Compound & Method & Interface energy [J/m²] \\
\hline
Os on CdSe(0001) & r2SCAN meta-GGA & 1.70 \\